Q: What does DFT-HSE06 give for a random alloy of Cu2ZnGe0.75Sn0.25S4 [I-42m]?
A: The gap from the valence-band maximum to the conduction-band edge at zone-boundary k = (0.5, 0.5, 0) is 1.77 eV.

Task: estimate the DFT-HSE06 result for Zn on Ga's site next to Zn on Ga's site in beta-Ga2O3 [C2/m].
Answer: Eb for Zn_Ga× + Zn_Ga× -> (Zn_Ga-Zn_Ga)× (positive if bound) 0.70 eV, Eb for Zn_Ga′ + Zn_Ga× -> (Zn_Ga-Zn_Ga)′ (positive if bound) 0.35 eV and Eb for Zn_Ga′ + Zn_Ga′ -> (Zn_Ga-Zn_Ga)′′ (positive if bound) -0.38 eV

Task: estimate the r²SCAN with HSE06 band edges result for S on N's site in Ca(SCN)2 [C2/c].
Answer: zero-phonon transition energy for electron capture by the q = +1 defect 2.34 eV, relaxation energy for electron capture in charge state +1 0.82 eV, ⟨ħω⟩ (e⁻ capture, initial q = +1) 41 meV, lower-bound Huang-Rhys factor for capture of an electron by the defect with charge +1 19.8, classical electron capture barrier ΔEb (initial charge +1) 0.72 eV and Eem (radiative e⁻ capture, initial charge +1) 1.53 eV

Q: What does r²SCAN+rVV10 give for the (001) surface of Sr5Bi2O2 [P4/mmm] (ending in half a plane of Bi over 2 Sr)?
A: The energy of occupied surface states above the valence band maximum is 0.24 eV, the depth of empty surface states below the conduction band minimum is 0.22 eV and the mean of the two principal surface stresses (tension positive) is 0.3 N/m.

Q: What does DFT-HSE06 give for BiGaNi2Zr2(001) [I-42d] (Zr termination above GaBi, from the bulk band edges)?
A: The CBM depth below vacuum is 3.77 eV.

Task: estimate the r²SCAN with HSE06 band edges result for a F vacancy in AlYF6 [Fm-3m].
Answer: N_unpaired (q = +1) 0.00, N_unpaired (q = 0) 1 and N_unpaired (q = -1) 0.00

Q: What does DFT-r2SCAN give for VHfGe(001) [P4/nmm] (Hf termination above Ge)?
A: The mean of the two principal surface stresses (tension positive) is -2.3 N/m.

Q: What does r²SCAN+rVV10 give for B1 lead telluride(210) (a half layer of PbTe termination above PbTe)?
A: The shift of the outer Te atoms toward the vacuum, relative to the slab midplane is 0.02 angstrom and the shift of the outer Pb atoms toward the vacuum, relative to the slab midplane is -0.20 angstrom.

Q: What does r²SCAN+rVV10 with HSE06 band edges give for substitutional S on the O site in TaOI2 [C2/m]?
A: The N_unpaired (q = 0) is 0.00 and the N_unpaired (q = -1) is 1.

Q: What does DFT-r2SCAN give for beta1-trinickel silicide(110) (a half layer of NiSi termination above 2 Ni)?
A: The specific surface energy is 2.55 J/m2.

Task: estimate the r²SCAN+rVV10 result for beta-iron selenide(001) [P4/nmm] (Se termination above 2 Fe, from the bulk band edges).
Answer: E_vac − E_VBM 4.94 eV

Task: estimate the r²SCAN+rVV10 result for Pt in dilute solid solution in In3Te4 [R-3m] (remark: it replaces In; with a chemical potential of -0.52 eV for the replaced atom).
Answer: solution energy referenced to the solute's elemental chemical potential -0.12 eV